{"compound": "amorphous indium-zinc oxide (1:2 In:Zn)", "system": "O atom (bonded to 3 Zn; 2.63 Å from the defect) at an O vacancy (charge 0; the missing O was bonded to 3 Zn; nearest metals Zn at 1.5 Å, Zn at 1.7 Å, Zn at 1.7 Å, Zn at 2.9 Å and Zn at 3.2 Å)", "method": "r2SCAN meta-GGA", "remark": "not checked against measurements; a learned potential made the glass; with the core hole its sign may differ", "initial-state ΔBE(O 1s) vs. the O mean in the defect-free film [eV]": -0.28, "initial-state O 1s core-level binding energy shift relative to the same atom in the defect-free structure [eV]": 0.12}
{"compound": "hexagonal gallium nitride", "system": "pair made of a F interstitial and P replacing N (F_{i}–P_{N}), charge -1, Cs symmetry, local vibrational mode: the 5th highest of 9, mostly of atoms other than the defect's F, in a phonon gap", "method": "r2SCAN meta-GGA", "remark": "its lab check passed, but had no case like this; the structure may be metastable in r2SCAN", "harmonic frequency ω [cm^-1]": 451}
{"compound": "amorphous In-Ga-Zn-O (In:Ga:Zn = 3:1:1)", "system": "Zn atom (bonded to 4 O; 3.91 Å from the defect) at interstitial H (charge -1; as H on metal; nearest metals Zn at 1.6 Å, In at 2.3 Å, In at 2.6 Å, Zn at 3.7 Å and Ga at 3.7 Å)", "method": "LAK on r2SCAN geometries", "remark": "such values missed their lab check; a learned potential made the glass; usually not the lowest form at this charge; includes a lasting rearrangement of the glass", "⁶⁷Zn quadrupole coupling constant (C_Q) [MHz]": 31.1}
{"compound": "indium phosphide", "space_group": "F-43m, cubic", "system": "Si substituting for P at the In core of a 90° Shockley partial, Burgers vector 1/6⟨112⟩, line along ⟨110⟩, glide plane (111), core structure: glide set, with the double-period reconstruction, one defect per 16.7 Å of line", "method": "r2SCAN meta-GGA", "remark": "not checked against measurements; includes the potential of a charged line, which depends on the cell", "charge transition level ε(+1/-1) at the dislocation core, relative to the bulk VBM [eV]": 0.83}
{"compound": "gas-phase dissociative ionization e⁻ + Mg(NH2)(NHtBu) → Mg(NHtBu)⁺ (rearranged) + NH2 + 2 e⁻", "method": "CCSD(T)//ωB97X-D3(BJ)", "remark": "not checked against measurements", "thermochemical threshold at 0 K [eV]": 10.23}
{"compound": "wurtzite Al0.67Sc0.33N(0001) thin-film capacitor with its top and bottom Mo(110) electrodes shorted together", "system": "8 cation planes thick, ordered alloy with zigzag chains of the rarer cation, bcc Mo strained to fit the film, single domain, with 1/3 F added for each outermost cation at its top interface, polarized toward the top interface, at the interface that the polarization points toward", "method": "r2SCAN+rVV10", "remark": "not checked against measurements", "interface distance d from the film's terminal cations to the electrode's first atomic layer [Å]": 2.99, "rumpling of the electrode's first atomic plane [Å]": 0.46, "Bader charge summed over the near half of the electrode, per interface area [e/nm²]": -0.54, "mean Bader charge on the outermost fluorine atoms of the film [e]": -0.82, "mean Bader charge on the outermost nitrogen atoms of the film [e]": -2.22, "z(outermost F) − z(outermost cations) in the film (z pointing outward) [Å]": 1.40}
{"compound": "(100) slab in vacuum with 6 cation layers cleaved from bulk α-PbO2-type TiO2 (space group Pbcn)", "system": "Miller indices referred to a 4.5 × 5.5 × 4.9 Å cell, 1 H2O adsorbed per 27 Å² surface cell on each side", "method": "r2SCAN+rVV10", "remark": "not checked against measurements; sensitive to the arrangement of H", "abs(E_vac(top face) − E_vac(bottom face)) [eV]": 0.00, "ionisation potential shift relative to the clean slab (measured from the bulk valence band maximum, averaged over the two faces) [eV]": -0.75}
{"compound": "single layer of WSe2", "system": "one impact of a neutral 5 eV H atom, normal incidence, impact line 0.51 Å from a top Se atom and 1.48 Å from a W atom 1.7 Å below the top, slab at 0 K", "method": "r2SCAN molecular dynamics", "remark": "not checked against measurements; the error in the total energy is over a tenth of the energy lost; one trajectory, not a mean", "reflected H kinetic energy [eV]": 4.82, "fraction of incident energy retained by the reflected H [%]": 96.5}
{"compound": "bare Al(111)", "system": "surface Al atom (bonded to 8 Al, and to F of the adsorbate; level with the adsorbate-free surface's top heavy atom) beside the adsorbed product of the step WF5* → WF4* + F* (earlier: WF6 dissociates at its bond to F), coverage 0.91 per nm²", "method": "r2SCAN+rVV10", "remark": "not fully relaxed in its magnetic state; may be in another magnetic state; the product may have lower forms", "smallest bonded Al–Al distance [Å]": 2.76, "maximum bond distance r_max(Al–Al) [Å]": 2.97, "distance from surface Al to the bonded F atom of the adsorbate [Å]": 1.93}
{"compound": "bare Pd(111)", "system": "reacted F2 (split into 2 × F (on Pd)), coverage 0.95 per nm²", "method": "r2SCAN on r2SCAN+rVV10 geometries", "remark": "other products may be lower", "work function with the adsorbate present [eV]": 5.74}
{"compound": "ZrSiO4", "space_group": "I41/amd", "system": "Cu on Si's site", "method": "DD-RSH-CAM", "distance between Cu and its nearest neighbor O in the -2 charge state [Å]": 1.86, "Cu dopant offset from the lattice site at q = -2 [Å]": 0.03, "distance between Cu and its nearest neighbor O in the -3 charge state [Å]": 1.90, "Cu dopant offset from the lattice site at q = -3 [Å]": 0.05}
{"compound": "(0001)-oriented α-Al2O3 with a hydroxylated surface (15.3 bridging OH sites/nm²)", "system": "band of the Al-O stretch of OH bonded to two Al and Ru (one mode per cell) at the reacting site after the step Ru(chd)(CO)3 → Ru(chd)(CO)2* + CO (chd = 1,3-cyclohexadiene), cell area 1.4 nm²", "method": "DFT (PBEsol)", "remark": "the product may have lower forms", "mean bond distance of the stretching bonds [Å]": 1.880}
{"compound": "HZO", "space_group": "Pc, monoclinic", "system": "pair made of Sr replacing Hf and C replacing O (SrHf–CO), polar orthorhombic phase, Hf and Zr in alternate (001) planes, charge -1, spin 1/2, on the O site with 2 Hf and 1 Zr at a mean 2.11 Å, about C1 symmetry, nucleus: O with 2 Zr at 2.05 to 2.18 Å and 1 Hf at 2.12 Å, 2.83 Å from the atom with the most spin", "method": "r2SCAN on HSE06 geometries", "CQ(¹⁷O) [MHz]": 1.86, "spin-up minus spin-down electron count in the atom's Voronoi cell [electrons]": 0.027}
{"compound": "yttrium oxide", "space_group": "Ia-3, cubic", "system": "cubic bixbyite (Ia-3) phase", "experiment": "a = 10.607 Å (bixbyite)", "method": "RPBE", "unit-cell edge length a [Å]": 10.743}
{"compound": "4H-silicon carbide", "space_group": "P6_3mc, hexagonal", "system": "pair made of P replacing C and Mg replacing Si (PC–MgSi), on the quasi-cubic site of C and the quasi-cubic site of Si, net spin 2 μB at charge +1 and 1 μB at charge 0", "method": "DD-r2SCAN", "remark": "the spin is unsure; such barriers missed their lab check, and real ones can be far lower", "Marcus activation energy for hole capture by the defect in charge state 0 [eV]": 0.02}
{"compound": "short-circuited Rh(111)/Hf0.5Zr0.5O2(111)/Rh(111) capacitor with the film in the ferroelectric Pca2_1 phase", "system": "6 cation planes thick, ordered alloy, fcc Rh strained to fit the film, abrupt single-domain model, polarization counted from cubic fluorite, with 1/2 O added and 1/2 H added for each outermost cation at its top interface, polarized away from the top interface", "method": "PBEsol with a finer k-mesh on r2SCAN+rVV10 geometries", "remark": "the same calculation in HSE06 missed its lab check", "n-type Schottky barrier with polarisation pointing away from the interface [eV]": 2.00, "n-type SBH (polarization into the interface) [eV]": 1.94, "hole barrier height for polarization directed away from the interface [eV]": 2.04, "depth of the valence-band maximum below the electrode Fermi level (P toward the interface) [eV]": 2.10}
{"compound": "cubic gallium antimonide", "system": "Mg interstitial (Mg_{i}), +2 charge state, 1 × 10²⁰ defects per cm³, at 300 K within the relaxation time approximation, excluding scattering by free carriers", "method": "r2SCAN + T-matrix and Boltzmann transport", "remark": "this method missed its lab check on dopants that give free carriers; the defect's scattering is probably a little low", "cut-off frequency below which phonon modes account for 50% of the lattice heat conduction [THz]": 1.1, "Λph at 50% cumulative κph [nm]": 660}
{"compound": "TaN", "space_group": "P-6m2", "system": "Br trapped at a vacancy of N, Br next to 6 Ta and 8 N, including the vacancy's formation, Br taken from Br2 gas, removed N referred to the pure element", "method": "r2SCAN+rVV10 on rescaled r2SCAN geometries", "remark": "not checked against measurements", "energy of solution ΔE_sol (ZPE not included) [eV]": 8.35, "energy of solution corrected for zero-point vibrations using r2SCAN frequencies [eV]": 8.40}
{"compound": "gaseous CFClBr2", "system": "name: dibromochlorofluoromethane", "method": "G0W0@ωB97X-D3(BJ)//ωB97X-D3(BJ)", "binding energy of occupied level 7, counted from the highest, with levels of like energy grouped [eV]": 14.4, "binding energy of occupied level 8, counted from the highest, with levels of like energy grouped [eV]": 14.5, "binding energy of occupied level 9, counted from the highest, with levels of like energy grouped [eV]": 18.0, "binding energy of occupied level 10, counted from the highest, with levels of like energy grouped [eV]": 18.2}
{"compound": "OsAl", "space_group": "Pm-3m", "system": "interstitial P, most stable site, P next to 2 Al and 4 Os, P taken from P2 gas", "method": "RPBE on rescaled r2SCAN geometries", "remark": "not checked against measurements", "energy of solution ΔE_sol (ZPE not included) [eV]": 2.81, "energy of solution corrected for zero-point vibrations using r2SCAN frequencies [eV]": 2.88}
{"compound": "hydroxylated hexagonal La2O3(0001) surface at a coverage of 10.0 OH nm⁻²", "system": "Cl atom (in AlClHO; bonded to Al; accepting an H bond from O) of the adsorbed product of the step O-AlMeCl* + H2O → O-AlCl(OH)* + CH4 (earlier: AlMe2Cl monomer binds at O-H and loses Me as CH4), at a coverage of 0.83/nm²", "method": "HSE06 ΔSCF on r2SCAN+rVV10 geometries", "remark": "not checked against measurements; one of several forms of this termination; the surface is metastable, as it has a lower form; the product may have lower forms; a little less sure, as it converged slowly", "Cl 2p3/2 CLS relative to Cl bonded to Al in gas-phase dimethylaluminium chloride [eV]": -2.35}
{"compound": "SiO2 on the polar faces of GaN", "system": "Ga atom (bonded to 1 O at 1.89 Å and 3 N at 1.91 to 2.00 Å; bonded to the added O; 1.3 Å into the GaN from the interface at the N face (000-1) of GaN) at an N dangling bond (backed by three Ga) with O in place of the N (charge 0; 1.0 Å into the GaN from the interface at the N face (000-1) of GaN) in a stack", "method": "r2SCAN ΔSCF on HSE06 geometries", "remark": "atoms' shifts narrowly missed their lab check; one small model of the interface", "Ga 2p BE shift (reference: mean line position inside defect-free GaN) [eV]": 0.63}
{"compound": "Ti(CH3)Cl2* → Ti(CH3)Cl* + Cl* on C49 TiSi2(021) (Si-terminated, a < c < b setting)", "method": "r2SCAN+rVV10//rev-vdW-DF2", "remark": "this method puts whole depositions too far uphill; the surface itself rearranges", "energy of reaction with all species adsorbed separately [eV]": -0.33}
{"compound": "bilayer of GaSe-type GaInSe2 (Se-In-Ga-Se from the bottom) on SnSe2 in AbC BaaB stacking", "system": "anion positions in capital letters, lowest plane first, strained to remove the lattice mismatch", "method": "HSE06 on r2SCAN+rVV10 geometries", "remark": "not checked against measurements", "valence band maximum with respect to the top-side vacuum level, at 0.25 of the Γ→K distance [eV]": -6.172, "layer-projected weight of the valence band maximum (VBM) on layer 1 from the bottom [%]": 21, "layer-projected weight of the valence band maximum (VBM) on layer 2 from the bottom [%]": 79, "CBM energy at the M point referenced to the top-surface vacuum level [eV]": -4.862, "layer 1 character of the conduction-band minimum (bottom layer = 1) [%]": 98, "layer 2 character of the conduction-band minimum (bottom layer = 1) [%]": 2}
{"compound": "interstitial C near the interface of HfO2/SiO2 on Si(001) (model 2)", "system": "0.1 Å into the amorphous SiO2 from interface 3, the second interface of SiO2 with HfO2, bonded to 2 O + 1 Si at charge +2, bonded to 1 Hf + 1 O + 1 Si at charge -1", "method": "HSE06 hybrid DFT", "remark": "one site in one model; a metastable level; includes a wider rearrangement of the stack; not converged with the cell's size; this method missed its lab check; includes rebonding", "total mass-weighted displacement, +1/0 [amu^½ Å]": 23.7}
{"compound": "HCOOH* → HCOO* + H* step on ruthenium(0001) carrying 1.3 preadsorbed 1,3-cyclohexadiene (chd) molecules per nm²", "system": "1.59 nm² cell, chd: 1,3-cyclohexadiene", "method": "r2SCAN+rVV10//rev-vdW-DF2", "remark": "the same calculation in rev-vdW-DF2 missed its lab check on clean surfaces' barriers; the search may have missed a lower arrangement of the layer", "barrier height from the adsorbed reactant to the transition state [eV]": 0.17, "transition-state energy relative to the separately adsorbed products [eV]": 1.54}
{"compound": "O_i in amorphous InGaZnO4 generated with a cooling rate of 270 K/ps", "method": "HSE06 hybrid DFT", "remark": "a learned potential made the glass; not checked against measurements; it may sooner change its charge at most sites; a lower hop is often missed", "standard deviation over sites of the lowest single-hop barrier (charge 0, the O-O bond passes to another pair of O) [eV]": 0.22}
{"compound": "gas-phase dissociation SeMe(OtBu) → SeMe + OtBu", "method": "ωB97M-V//ωB97X-D3(BJ)", "remark": "not checked against measurements", "BDE(0 K) [eV]": 2.26}
{"compound": "Si–Si bond cleavage in the silicon cluster model SiH3-SiH3 by HF2⁻ in aqueous solution", "system": "1 M etchant, no further explicit water, associative path", "method": "ωB97M-V/SMD//B3LYP-D4", "remark": "this method missed its lab check; with so few waters the separated reactants lie too high, so the etchant seems too reactive", "Gibbs free energy of the reactant complex relative to the separated reactants at 25 °C [kJ mol⁻¹]": 23.7, "ΔG‡(TS1) vs. separated reactants (Si–F formation, 25 °C) [kJ mol⁻¹]": 67.7, "free energy of the adduct intermediate relative to the isolated reactants at 25 °C [kJ mol⁻¹]": 50.7, "G_rel(TS2) for Si-Si scission and H transfer (T = 25 °C, isolated reactants = 0) [kJ mol⁻¹]": 70.9, "product-complex free energy at 25 °C, referenced to the free reactants [kJ mol⁻¹]": -94.6}
{"compound": "WN", "space_group": "Pm-3m", "system": "Bi migration by the interstitial mechanism", "method": "r2SCAN meta-GGA", "remark": "not checked against measurements", "energy of the true interstitial relative to the lowest-energy configuration, in which it occupies a host site [eV]": 2.34}
{"compound": "low-cristobalite SiO2 (101) facet terminated by single silanols at 4.9/nm²", "system": "surface O atom (bonded to Si, and to Y of the adsorbate; 0.3 Å below the adsorbate-free surface's top heavy atom) beside the adsorbed product of the step O-Y(C5H5)2* + O3 → O-Y(C5H5)(C5H5O3)* (earlier: YCp3 binds at O-H and loses Cp as CpH), at a coverage of 0.61/nm²", "method": "r2SCAN+rVV10", "remark": "the product may have lower forms", "oxygen–silicon bond length [Å]": 1.59, "distance from surface O to the bonded Y atom of the adsorbate [Å]": 2.15}
{"compound": "β-Si3N4", "space_group": "P63/m", "system": "C on Si's site next to Ti on Si's site, net spin 1 μB at charge -1 and 0 μB at charge -2, in a metastable form at charge -2", "method": "HSE06 hybrid DFT", "remark": "it has rearranged away from the named sites", "trap level Et − Ev (-2/-1) [eV]": 4.43, "trap depth Ec − Et (-2/-1) [eV]": 1.33}